Relaxed structures from a DFT study of an O vacancy near the interface of amorphous ZrO2 on amorphous SiO2

They can include metastable forms and reference structures, such as a clean host or a free molecule. Learned potentials proposed many of the starting structures, and made any amorphous part.

A periodic cell (O149Si35Zr40, charge +1, net moment 1 μB), relaxed in r2SCAN:
224
Lattice="11 0 0 0 11 0 0 0 24.5741" pbc="T T T"
Zr 8.083 7.393 0.15
Si 7.965 2.424 0.168
Zr 3.312 10.819 0.195
O 1.258 3.262 0.539
O 0.831 8.737 0.583
O 7.01 1.309 0.911
Zr 4.348 7.685 0.927
O 9.265 2.863 1.07
O 1.622 0.347 1.2
Zr 10.602 4.646 1.181
O 6.265 8.016 1.237
O 9.054 8.755 1.424
Zr 10.803 10.434 1.379
O 8.719 5.867 1.497
Zr 7.264 10.131 1.511
O 3.958 0.93 1.87
O 3.421 9.293 1.909
O 9.002 0.185 2.017
Zr 2.208 2.143 2.146
O 0.639 5.909 2.31
O 3.456 6.699 2.439
O 4.139 3.411 2.531
Zr 5.647 1.996 2.736
O 0.164 1.462 2.908
O 7.365 3.064 2.996
O 0.212 9.191 3.026
O 5.828 10.824 2.955
Zr 9.242 1.937 3.157
Zr 7.878 5.038 3.242
Zr 1.655 7.688 3.232
O 9.811 4.162 3.257
O 7.519 9.137 3.326
O 1.532 3.52 3.472
Zr 9.345 8.316 3.461
Zr 3.73 10.485 3.553
Zr 3.974 5.099 3.737
O 5.955 5.532 3.696
O 2.533 1.034 3.973
O 8.179 0.629 4.416
Zr 0.364 5.051 4.405
O 8.366 6.679 4.393
O 10.938 7.168 4.473
O 2.759 8.787 4.513
O 2.203 6.022 4.624
O 5.344 1.72 4.669
Zr 6.695 10.109 4.914
Zr 1.135 2.028 5.099
O 10.004 2.37 5.236
O 4.695 10.208 5.282
O 3.854 3.877 5.383
O 9.238 9.132 5.364
O 7.626 4.429 5.513
O 6.162 8.174 5.532
O 0.289 0.179 5.699
O 4.47 6.29 5.676
Zr 6.533 6.212 5.823
O 1.255 3.93 5.905
Zr 9.216 0.371 6.147
O 10.169 5.35 6.118
Zr 4.139 8.392 6.242
Zr 9.829 7.357 6.326
Zr 4.465 2.198 6.433
O 2.417 1.63 6.714
Zr 9.062 3.651 6.676
Zr 2.77 5.172 6.697
O 7.305 10.663 6.775
O 8.057 6.81 7.172
O 0.493 8.075 7.223
O 8.403 1.844 7.262
Zr 0.897 10.124 7.256
O 2.832 9.72 7.419
O 4.892 0.558 7.644
O 3.178 7.032 7.585
O 5.942 2.883 7.688
O 9.863 10.34 7.838
O 3.439 3.679 8.024
O 5.113 8.748 8.003
O 0.035 3.033 8.132
O 1.262 5.51 8.136
O 5.845 5.763 8.171
Zr 6.785 0.975 8.348
O 8.806 4.24 8.611
Zr 1.846 2.248 8.665
O 0.992 0.407 8.805
Zr 1.664 7.41 8.931
Zr 7.807 6.054 9.092
Zr 4.011 10.359 9.092
Zr 5.12 3.995 9.371
Zr 10.839 4.628 9.373
O 9.817 6.516 9.37
Zr 4.896 7.366 9.45
O 3.392 1.312 9.661
O 6.071 10.452 9.745
O 8.444 1.107 9.771
O 3.183 8.511 9.782
O 0.421 8.923 9.759
Zr 10.136 10.764 9.841
O 6.933 7.614 9.94
O 3.779 5.778 10.045
O 5.995 2.21 10.179
O 6.874 4.643 10.33
O 1.401 3.528 10.433
O 1.074 6.25 10.641
Zr 7.989 2.908 10.718
O 9.061 9.268 10.81
O 9.846 3.74 11.046
Zr 10.415 7.654 11.08
O 10.886 0.925 11.215
O 4.018 3.646 11.181
Zr 7.046 9.365 11.162
O 5.103 8.307 11.457
O 3.872 10.571 11.452
Zr 4.21 1.663 11.587
Zr 2.607 5.064 11.624
Zr 0.241 2.616 12.084
O 8.944 6.621 12.068
O 7.367 10.888 12.349
Si 4.174 9.283 12.379
O 2.376 1.888 12.532
O 7.926 2.418 12.605
O 0.381 7.831 12.768
O 5.485 1.59 13.08
Si 7.047 1.195 13.23
O 1.043 4.341 13.176
O 3.503 5.908 13.192
O 7.258 8.193 13.184
O 2.933 8.664 13.212
Si 8.387 7.033 13.506
O 5.216 9.729 13.582
Si 1.854 1.41 14.022
O 0.314 1.859 13.952
O 2.014 10.842 14.191
Si 0.067 7.588 14.324
Si 6.162 8.665 14.34
O 9.664 4.144 14.434
O 7.711 5.834 14.35
O 9.46 7.772 14.482
Si 0.257 4.561 14.62
Si 4.331 6.033 14.567
O 5.362 7.305 14.635
Si 2.317 9.329 14.57
O 7.457 0.92 14.769
O 5.074 4.601 14.79
O 0.443 6.137 14.886
O 2.787 2.154 15.093
O 0.967 8.654 15.128
Si 8.415 4.73 15.314
O 7.028 9.39 15.503
O 3.396 9.269 15.777
O 7.234 3.775 15.921
O 3.47 6.264 15.946
Si 7.655 10.854 15.944
O 0.709 3.854 16
Si 5.617 3.886 16.146
O 4.947 2.437 16.461
O 9.2 10.892 16.454
Si 3.396 1.983 16.576
O 9.153 5.409 16.583
O 3.104 0.492 17.107
O 0.308 1.415 17.058
O 6.823 0.299 17.255
Si 0.899 2.932 17.304
Si 3.372 9.921 17.252
O 5.102 4.809 17.404
Si 4.21 6.172 17.389
O 2.502 2.906 17.569
Si 10.005 0.641 17.653
O 5.294 7.35 17.657
O 4.774 9.825 17.973
Si 8.942 5.692 18.146
O 2.398 9.05 18.214
O 7.625 6.545 18.344
O 9.151 1.792 18.448
Si 6.182 10.39 18.4
O 0.159 3.475 18.65
O 3.108 6.429 18.559
O 10.194 6.524 18.714
Si 6.476 7.537 18.736
O 7.048 9.05 18.718
O 10.356 10.55 18.803
O 8.701 4.326 18.964
Si 2.59 7.817 19.247
Si 9.694 3.098 19.252
O 5.973 0.254 19.731
O 1.207 7.559 19.965
Si 10.657 7.204 20.092
O 5.981 7.148 20.257
Si 9.865 10.178 20.303
O 9.851 8.569 20.434
O 3.61 8.248 20.477
O 8.391 10.74 20.654
Si 7.019 0.541 20.906
O 9.701 2.881 20.874
O 7.228 2.128 20.982
O 10.48 6.151 21.319
Si 4.853 7.635 21.287
O 10.871 10.877 21.363
Si 8.382 2.888 21.817
O 7.83 4.375 22.153
O 6.332 0.067 22.288
O 5.471 8.588 22.426
O 5.207 4.351 22.694
Si 0.369 0.302 22.828
O 0.917 1.85 22.801
O 1.077 7.482 22.846
O 2.561 4.067 22.91
Si 10.688 6.581 22.869
Si 3.83 5.02 23.139
O 1.677 10.273 23.134
O 8.547 2.105 23.241
Si 6.716 4.703 23.28
O 9.464 7.489 23.348
Si 6.181 9.809 23.253
Si 1.94 2.739 23.689
O 6.763 6.224 23.722
Si 1.597 8.691 23.76
O 10.777 5.338 23.91
O 10.383 0.009 24.045
O 3.206 8.668 24.026
O 7.548 9.396 23.998
O 3.165 1.776 24.116
O 3.836 6.013 24.343
O 6.967 3.722 24.559
O 5.291 10.243 24.551

A periodic cell (O149Si35Zr40, charge +1, net moment 1 μB), relaxed in r2SCAN:
224
Lattice="11 0 0 0 11 0 0 0 24.5741" pbc="T T T"
O 6.813 3.629 0.126
O 3.739 5.259 0.091
Si 7.894 2.396 0.226
Zr 7.934 7.348 0.185
O 0.915 3.214 0.535
Zr 3.227 10.358 0.537
Zr 4.53 7.015 0.648
O 1.161 8.877 0.741
O 1.647 0.579 0.893
O 6.984 1.233 0.952
O 9.161 2.833 1.149
Zr 10.473 4.666 1.198
O 6.181 8.036 1.188
O 9.042 8.605 1.356
Zr 10.897 10.57 1.429
O 8.571 5.797 1.489
Zr 7.261 10.08 1.528
O 3.949 0.852 1.856
O 9.019 0.113 1.991
Zr 2.277 2.219 2.058
O 3.278 9.286 2.202
O 0.538 5.989 2.264
O 3.543 6.67 2.382
O 4.153 3.378 2.534
Zr 5.637 1.94 2.701
O 0.138 1.375 2.8
O 0.223 9.244 3
O 5.851 10.751 2.983
O 7.325 2.996 3.096
Zr 9.218 1.893 3.15
Zr 1.792 7.798 3.189
O 9.807 4.139 3.262
Zr 7.864 4.998 3.313
O 7.549 9.028 3.283
O 1.508 3.537 3.393
Zr 9.411 8.271 3.39
Zr 3.98 5.089 3.737
O 5.957 5.509 3.741
Zr 3.796 10.573 3.72
O 2.462 1.058 3.877
Zr 0.371 5.13 4.337
O 8.174 0.569 4.393
O 8.477 6.637 4.359
O 2.236 6.041 4.542
O 0.015 7.245 4.479
O 5.113 1.587 4.593
O 2.731 8.831 4.655
Zr 6.788 9.954 4.924
Zr 1.129 2.053 5.043
O 10.004 2.333 5.192
O 9.178 9.123 5.319
O 3.842 3.85 5.373
O 4.803 10.127 5.372
O 7.669 4.413 5.548
O 0.295 0.179 5.638
O 6.197 8.06 5.566
O 4.442 6.246 5.694
O 1.245 3.953 5.837
Zr 6.51 6.117 5.936
Zr 9.224 0.363 6.125
O 10.197 5.371 6.075
Zr 9.84 7.373 6.28
Zr 4.157 8.34 6.273
Zr 4.433 2.176 6.428
O 2.396 1.614 6.672
Zr 9.159 3.641 6.682
Zr 2.756 5.152 6.689
O 7.328 10.635 6.778
O 8.402 1.852 7.218
O 8.096 6.795 7.175
O 0.499 8.081 7.208
Zr 0.931 10.123 7.181
O 2.843 9.684 7.461
O 4.878 0.547 7.649
O 5.928 2.87 7.647
O 3.194 6.998 7.61
O 9.899 10.313 7.789
O 3.422 3.655 8.005
O 5.125 8.721 8.029
O 0.047 3.053 8.088
O 1.256 5.517 8.124
O 5.877 5.748 8.113
Zr 6.785 0.959 8.317
O 8.83 4.228 8.611
O 0.991 0.4 8.745
Zr 1.84 2.227 8.666
Zr 1.664 7.425 8.91
Zr 7.84 6.059 9.086
Zr 4.024 10.338 9.11
Zr 5.13 3.967 9.353
Zr 10.86 4.635 9.381
O 9.835 6.505 9.401
Zr 4.899 7.346 9.478
O 8.466 1.096 9.712
O 3.385 1.297 9.663
O 6.078 10.446 9.735
O 3.194 8.478 9.807
O 0.442 8.929 9.759
Zr 10.155 10.745 9.796
O 6.94 7.591 9.947
O 3.821 5.728 10.024
O 6.014 2.201 10.141
O 6.876 4.64 10.29
O 1.411 3.509 10.413
Zr 8.019 2.91 10.638
O 1.104 6.252 10.639
O 9.077 9.252 10.775
O 9.87 3.737 11.032
O 10.92 0.93 11.148
Zr 10.456 7.667 11.099
Zr 7.068 9.36 11.148
O 4.029 3.618 11.169
O 5.117 8.306 11.468
O 3.862 10.555 11.454
Zr 4.208 1.647 11.594
Zr 2.62 5.042 11.609
Zr 0.239 2.594 12.084
O 9.018 6.624 12.107
O 7.411 10.916 12.272
Si 4.2 9.287 12.399
O 7.965 2.445 12.528
O 2.389 1.876 12.554
O 0.422 7.931 12.775
O 5.529 1.6 13.045
O 3.514 5.935 13.134
Si 7.098 1.219 13.159
O 1.061 4.32 13.161
O 7.319 8.221 13.159
O 3.004 8.678 13.3
Si 8.444 7.069 13.528
O 5.279 9.774 13.55
O 0.305 1.825 13.94
Si 1.856 1.413 14.047
O 2.054 10.853 14.245
Si 0.116 7.636 14.327
Si 6.212 8.696 14.307
O 9.667 4.155 14.379
O 7.746 5.888 14.376
Si 4.345 6.08 14.508
O 9.509 7.825 14.499
Si 0.257 4.578 14.592
O 5.389 7.341 14.551
O 7.574 0.946 14.672
O 5.077 4.646 14.741
Si 2.385 9.351 14.656
O 0.462 6.154 14.821
O 2.745 2.196 15.124
O 1.035 8.647 15.18
Si 8.428 4.728 15.288
O 7.084 9.425 15.454
O 7.222 3.792 15.875
O 3.482 6.342 15.876
O 3.45 9.341 15.881
Si 7.624 10.924 15.896
O 0.681 3.897 15.993
Si 5.61 3.966 16.12
O 4.887 2.56 16.488
Si 3.353 2.065 16.615
O 9.203 5.34 16.566
O 9.094 10.995 16.581
O 6.585 0.422 17.026
O 0.224 1.513 17.099
O 3.106 0.569 17.163
Si 0.837 3.02 17.335
O 5.159 4.956 17.346
Si 4.259 6.318 17.309
Si 3.37 10 17.36
O 5.348 7.516 17.454
O 2.438 2.975 17.601
Si 9.952 0.732 17.743
Si 8.939 5.739 18.095
O 7.672 6.684 18.153
O 4.729 9.941 18.194
O 2.371 9.125 18.289
Si 6.197 10.548 18.308
O 7.163 9.242 18.41
O 3.181 6.557 18.493
Si 6.556 7.735 18.511
O 9.124 1.858 18.607
O 0.089 3.584 18.673
O 10.217 6.531 18.661
O 10.385 10.615 18.833
O 8.623 4.426 18.982
Si 9.639 3.226 19.333
Si 2.603 7.855 19.291
O 6.23 0.468 19.604
O 1.214 7.514 19.979
O 6.04 7.492 20.039
Si 10.656 7.191 20.055
Si 9.933 10.163 20.319
O 9.833 8.553 20.368
O 3.563 8.212 20.563
Si 5.118 8.587 20.827
O 8.524 10.82 20.762
Si 7.136 0.626 20.905
O 7.267 2.221 21.05
O 9.659 3.124 20.977
O 10.412 6.134 21.268
O 0.052 10.691 21.367
Si 8.336 3.037 21.922
O 6.371 0.105 22.226
O 7.653 4.462 22.356
O 5.511 8.589 22.429
O 2.222 4.029 22.798
O 5.04 4.037 22.796
Si 10.441 6.502 22.841
Si 0.537 0.021 22.854
O 1.104 1.558 22.871
O 0.803 7.415 23.035
O 1.855 9.993 23.145
O 9.118 7.335 23.205
Si 6.117 9.884 23.229
O 8.536 2.188 23.31
Si 6.441 4.596 23.434
Si 3.656 4.064 23.624
Si 1.661 2.786 23.717
Si 1.656 8.47 23.838
O 10.506 5.261 23.878
O 6.286 6.093 24.046
O 10.481 10.748 24.016
O 7.445 9.463 24.061
O 3.243 8.167 24.155
O 3.223 2.596 24.385
O 5.088 10.37 24.381

A periodic cell (O149Si35Zr40), relaxed in r2SCAN:
224
Lattice="11 0 0 0 11 0 0 0 24.5741" pbc="T T T"
O 3.737 5.279 0.04
O 6.82 3.597 0.116
Si 7.918 2.384 0.226
Zr 7.942 7.364 0.152
O 0.927 3.219 0.528
Zr 3.25 10.372 0.508
Zr 4.573 7.032 0.551
O 1.091 8.848 0.742
O 1.657 0.583 0.902
O 7.013 1.232 0.978
O 9.176 2.837 1.159
Zr 10.48 4.675 1.186
O 6.204 8.009 1.206
O 9.043 8.594 1.368
Zr 10.903 10.574 1.433
O 8.589 5.79 1.471
Zr 7.249 10.073 1.517
O 3.959 0.875 1.847
O 9.028 0.102 2.013
Zr 2.286 2.232 2.044
O 3.23 9.326 2.187
O 0.552 6.001 2.251
O 3.571 6.694 2.327
O 4.164 3.399 2.523
Zr 5.645 1.953 2.694
O 0.143 1.388 2.817
O 0.231 9.259 3.014
O 5.838 10.759 2.988
Zr 9.217 1.898 3.145
O 7.33 3.019 3.093
Zr 1.802 7.807 3.138
O 9.813 4.158 3.264
Zr 7.876 5.017 3.286
O 7.547 9.048 3.293
O 1.511 3.549 3.379
Zr 9.412 8.295 3.39
Zr 3.992 5.127 3.7
O 5.971 5.531 3.743
Zr 3.79 10.583 3.705
O 2.476 1.081 3.876
Zr 0.38 5.146 4.322
O 8.164 0.589 4.399
O 8.468 6.653 4.358
O 2.248 6.056 4.507
O 0.01 7.248 4.47
O 5.139 1.613 4.594
O 2.746 8.827 4.629
Zr 6.775 9.982 4.918
Zr 1.127 2.067 5.026
O 10.002 2.342 5.19
O 9.188 9.14 5.328
O 3.861 3.877 5.359
O 4.79 10.153 5.371
O 7.664 4.424 5.546
O 0.298 0.193 5.644
O 6.194 8.087 5.562
O 4.444 6.272 5.679
O 1.258 3.969 5.821
Zr 6.514 6.139 5.905
Zr 9.223 0.373 6.123
O 10.201 5.374 6.066
Zr 9.841 7.377 6.268
Zr 4.152 8.358 6.258
Zr 4.44 2.2 6.414
O 2.402 1.637 6.661
Zr 9.149 3.653 6.668
Zr 2.768 5.165 6.669
O 7.325 10.649 6.779
O 8.404 1.861 7.219
O 8.094 6.802 7.164
O 0.496 8.089 7.206
Zr 0.924 10.13 7.184
O 2.84 9.703 7.447
O 4.877 0.567 7.648
O 5.932 2.884 7.649
O 3.193 7.011 7.601
O 9.895 10.33 7.794
O 3.428 3.674 7.997
O 5.12 8.739 8.023
O 0.052 3.059 8.081
O 1.259 5.522 8.114
O 5.87 5.76 8.112
Zr 6.784 0.97 8.314
O 8.832 4.24 8.6
O 0.995 0.409 8.746
Zr 1.845 2.238 8.651
Zr 1.661 7.425 8.906
Zr 7.836 6.064 9.073
Zr 4.024 10.349 9.101
Zr 5.128 3.978 9.352
Zr 10.862 4.639 9.37
O 9.834 6.512 9.388
Zr 4.896 7.355 9.463
O 8.463 1.106 9.716
O 3.386 1.311 9.661
O 6.076 10.456 9.735
O 3.187 8.49 9.793
O 0.435 8.932 9.759
Zr 10.152 10.75 9.8
O 6.937 7.599 9.937
O 3.816 5.742 10.028
O 6.009 2.211 10.143
O 6.877 4.646 10.285
O 1.412 3.516 10.407
Zr 8.014 2.913 10.649
O 1.099 6.253 10.631
O 9.069 9.258 10.776
O 9.867 3.74 11.024
Zr 10.442 7.665 11.089
O 10.915 0.932 11.152
O 4.029 3.631 11.172
Zr 7.058 9.361 11.152
O 5.106 8.31 11.456
O 3.862 10.562 11.45
Zr 4.207 1.655 11.592
Zr 2.62 5.053 11.618
Zr 0.242 2.603 12.077
O 8.993 6.621 12.085
O 7.409 10.914 12.276
Si 4.191 9.288 12.393
O 2.385 1.888 12.547
O 7.958 2.441 12.536
O 0.413 7.892 12.765
O 5.526 1.596 13.043
Si 7.095 1.212 13.173
O 1.048 4.327 13.162
O 3.506 5.929 13.156
O 7.299 8.21 13.154
O 2.986 8.679 13.28
Si 8.422 7.053 13.513
O 5.27 9.764 13.546
O 0.302 1.831 13.931
Si 1.852 1.415 14.041
O 2.044 10.852 14.214
Si 0.1 7.621 14.321
Si 6.202 8.69 14.315
O 9.658 4.154 14.386
O 7.731 5.868 14.358
Si 4.338 6.071 14.537
O 9.493 7.806 14.479
Si 0.247 4.573 14.603
O 5.381 7.334 14.557
Si 2.365 9.351 14.64
O 7.562 0.933 14.684
O 5.067 4.631 14.752
O 0.455 6.149 14.836
O 2.743 2.192 15.117
O 1.003 8.659 15.153
Si 8.413 4.723 15.295
O 7.084 9.419 15.447
O 7.212 3.779 15.872
O 3.489 6.332 15.905
O 3.417 9.324 15.863
Si 7.636 10.909 15.915
O 0.673 3.882 15.995
Si 5.598 3.945 16.133
O 4.879 2.529 16.483
O 9.133 10.973 16.547
Si 3.342 2.037 16.614
O 9.181 5.347 16.567
O 6.653 0.41 17.073
O 3.042 0.544 17.135
O 0.229 1.498 17.104
Si 0.836 3.005 17.34
O 5.152 4.927 17.358
Si 4.259 6.301 17.353
Si 3.363 9.98 17.353
O 5.34 7.496 17.513
O 2.438 2.963 17.597
Si 9.948 0.717 17.738
Si 8.924 5.747 18.104
O 4.756 9.979 18.091
O 7.662 6.687 18.167
O 2.421 9.089 18.315
O 7.166 9.221 18.442
Si 6.212 10.537 18.36
O 3.159 6.511 18.514
O 9.116 1.856 18.578
Si 6.536 7.716 18.608
O 0.088 3.57 18.674
O 10.218 6.525 18.655
O 10.353 10.609 18.847
O 8.624 4.42 18.979
Si 9.631 3.212 19.321
Si 2.656 7.83 19.354
O 6.239 0.564 19.579
Si 10.671 7.188 20.045
O 1.219 7.523 19.98
O 6.038 7.436 20.112
Si 9.889 10.149 20.33
O 9.831 8.538 20.376
O 3.605 8.131 20.616
Si 5.174 8.724 20.834
O 8.478 10.786 20.779
Si 7.072 0.578 20.94
O 9.655 3.09 20.963
O 7.254 2.179 21.107
O 10.43 6.119 21.255
O 0.008 10.696 21.379
Si 8.346 2.998 21.926
O 6.384 0.133 22.337
O 7.682 4.436 22.36
O 5.509 8.5 22.56
O 2.228 4.021 22.771
O 5.057 4.022 22.785
Si 10.469 6.489 22.823
Si 0.509 0.033 22.855
O 1.094 1.563 22.869
O 0.83 7.401 23.021
O 9.158 7.33 23.202
Si 6.121 9.833 23.248
O 1.825 10.007 23.162
O 8.59 2.181 23.328
Si 6.462 4.57 23.422
Si 3.663 4.068 23.592
Si 1.664 2.792 23.703
Si 1.632 8.479 23.845
O 10.534 5.25 23.866
O 10.466 10.775 24.032
O 6.318 6.057 24.06
O 7.485 9.455 24.079
O 3.217 8.22 24.187
O 3.229 2.603 24.369
O 5.16 10.333 24.485

A periodic cell (O149Si35Zr40, charge +1, net moment 1 μB), relaxed in r2SCAN:
224
Lattice="11 0 0 0 11 0 0 0 24.5741" pbc="T T T"
O 6.822 3.637 0.118
O 3.756 5.239 0.111
Si 7.89 2.391 0.21
Zr 7.931 7.339 0.182
O 0.915 3.208 0.542
Zr 3.228 10.349 0.533
Zr 4.522 7.006 0.665
O 1.178 8.873 0.745
O 1.647 0.571 0.893
O 6.979 1.227 0.938
O 9.16 2.819 1.137
Zr 10.466 4.657 1.193
O 6.178 8.013 1.2
O 9.041 8.598 1.353
Zr 10.897 10.564 1.43
O 8.569 5.788 1.488
Zr 7.262 10.072 1.522
O 3.95 0.839 1.852
O 9.015 0.106 1.986
Zr 2.277 2.208 2.059
O 3.295 9.269 2.195
O 0.535 5.977 2.263
O 3.531 6.656 2.39
O 4.151 3.365 2.539
Zr 5.638 1.93 2.701
O 0.137 1.364 2.798
O 0.222 9.236 2.998
O 5.853 10.746 2.98
Zr 9.217 1.887 3.145
O 7.324 2.988 3.089
Zr 1.789 7.788 3.192
O 9.803 4.128 3.257
Zr 7.861 4.991 3.313
O 7.549 9.025 3.282
O 1.511 3.525 3.399
Zr 9.408 8.264 3.388
Zr 3.977 5.074 3.743
O 5.953 5.499 3.742
Zr 3.797 10.559 3.714
O 2.464 1.045 3.877
Zr 0.368 5.119 4.335
O 8.176 0.565 4.392
O 8.474 6.63 4.357
O 2.233 6.031 4.548
O 0.014 7.237 4.477
O 5.119 1.583 4.596
O 2.733 8.822 4.651
Zr 6.788 9.95 4.924
Zr 1.132 2.044 5.046
O 10.006 2.326 5.192
O 9.179 9.117 5.319
O 3.838 3.842 5.378
O 4.803 10.121 5.37
O 7.668 4.408 5.547
O 0.298 0.171 5.644
O 6.198 8.056 5.567
O 4.444 6.238 5.7
O 1.242 3.946 5.841
Zr 6.512 6.113 5.937
Zr 9.225 0.359 6.124
O 10.197 5.366 6.072
Zr 9.841 7.368 6.279
Zr 4.157 8.335 6.276
Zr 4.436 2.169 6.431
O 2.398 1.611 6.676
Zr 9.16 3.637 6.684
Zr 2.75 5.149 6.692
O 7.328 10.634 6.777
O 8.406 1.847 7.222
O 8.098 6.79 7.177
O 0.494 8.078 7.214
Zr 0.929 10.119 7.192
O 2.843 9.684 7.464
O 3.184 6.998 7.606
O 4.884 0.542 7.651
O 5.928 2.867 7.652
O 9.895 10.316 7.794
O 3.422 3.655 8.01
O 5.125 8.716 8.032
O 0.044 3.05 8.093
O 1.251 5.514 8.132
O 5.877 5.747 8.121
Zr 6.79 0.957 8.321
O 8.83 4.232 8.607
Zr 1.838 2.228 8.669
O 0.989 0.4 8.752
Zr 1.664 7.422 8.919
Zr 7.839 6.056 9.09
Zr 4.027 10.335 9.111
Zr 5.13 3.967 9.356
Zr 10.855 4.631 9.387
O 9.83 6.501 9.418
Zr 4.906 7.346 9.488
O 8.46 1.097 9.725
O 3.384 1.293 9.66
O 6.085 10.442 9.742
O 3.197 8.477 9.811
O 0.439 8.928 9.762
Zr 10.154 10.748 9.801
O 3.821 5.733 10.029
O 6.946 7.591 9.959
O 6.008 2.198 10.148
O 6.877 4.634 10.297
O 1.406 3.51 10.417
Zr 8.007 2.901 10.669
O 1.105 6.255 10.65
O 9.076 9.261 10.787
O 9.858 3.733 11.039
Zr 10.45 7.669 11.107
O 10.913 0.933 11.155
O 4.026 3.62 11.168
Zr 7.07 9.364 11.165
O 5.124 8.305 11.477
O 3.869 10.554 11.452
Zr 4.203 1.648 11.591
Zr 2.622 5.046 11.619
Zr 0.237 2.598 12.088
O 9.008 6.645 12.127
O 7.402 10.913 12.308
Si 4.2 9.287 12.401
O 2.382 1.879 12.546
O 7.948 2.438 12.56
O 0.411 7.944 12.783
O 5.508 1.601 13.052
O 3.524 5.93 13.147
Si 7.074 1.216 13.193
O 1.065 4.326 13.16
O 7.315 8.24 13.197
O 2.994 8.674 13.284
Si 8.44 7.084 13.553
O 5.265 9.775 13.564
O 0.308 1.831 13.945
Si 1.858 1.416 14.043
O 2.054 10.854 14.229
Si 0.113 7.645 14.336
Si 6.199 8.709 14.338
O 9.673 4.16 14.38
O 7.75 5.895 14.397
Si 4.352 6.078 14.524
O 9.509 7.835 14.523
Si 0.263 4.585 14.593
O 5.387 7.346 14.577
Si 2.384 9.353 14.64
O 7.504 0.956 14.724
O 5.093 4.648 14.754
O 0.468 6.161 14.818
O 2.757 2.2 15.111
O 1.037 8.656 15.182
Si 8.441 4.734 15.301
O 7.045 9.443 15.503
O 7.238 3.8 15.896
O 3.486 6.33 15.891
O 3.46 9.34 15.851
Si 7.61 10.934 15.948
O 0.697 3.904 15.99
Si 5.622 3.957 16.13
O 4.905 2.54 16.475
O 9.111 0.006 16.567
Si 3.364 2.06 16.601
O 9.238 5.341 16.568
O 6.646 0.419 17.15
O 3.098 0.566 17.139
O 0.239 1.521 17.095
Si 0.855 3.026 17.331
Si 4.248 6.29 17.331
Si 3.366 9.996 17.332
O 5.149 4.928 17.363
O 5.333 7.482 17.525
O 2.458 2.977 17.59
Si 9.963 0.744 17.735
Si 8.975 5.763 18.093
O 7.706 6.708 18.119
O 2.35 9.116 18.238
O 4.718 9.924 18.159
Si 6.173 10.507 18.379
O 3.151 6.531 18.5
O 7.123 9.2 18.529
O 9.137 1.878 18.593
Si 6.551 7.684 18.573
O 0.112 3.59 18.672
O 10.258 6.553 18.657
O 10.388 10.627 18.828
O 8.653 4.454 18.987
Si 9.657 3.24 19.327
Si 2.618 7.876 19.262
O 6.121 0.349 19.729
O 1.251 7.554 20.013
Si 10.691 7.209 20.058
O 6.104 7.325 20.092
Si 9.933 10.173 20.313
O 3.674 8.302 20.433
O 9.85 8.562 20.367
O 8.518 10.824 20.74
Si 7.132 0.624 20.931
O 7.28 2.223 20.994
O 9.667 3.131 20.971
Si 4.957 7.647 21.191
O 10.436 6.141 21.259
O 0.045 10.705 21.366
Si 8.331 3.038 21.897
O 6.436 0.176 22.309
O 7.639 4.459 22.331
O 5.562 8.677 22.3
O 2.223 4.029 22.811
O 5.039 4.015 22.799
Si 10.441 6.489 22.836
Si 0.535 0.018 22.854
O 1.103 1.554 22.878
O 0.798 7.406 23.047
O 1.85 9.983 23.14
O 9.113 7.313 23.199
Si 6.126 9.892 23.203
O 8.522 2.191 23.288
Si 6.439 4.593 23.422
Si 3.659 4.054 23.633
Si 1.66 2.782 23.723
Si 1.658 8.462 23.838
O 10.504 5.245 23.869
O 6.284 6.098 24.021
O 10.481 10.739 24.017
O 3.248 8.148 24.133
O 7.431 9.432 24.06
O 3.222 2.586 24.39
O 5.075 10.331 24.357
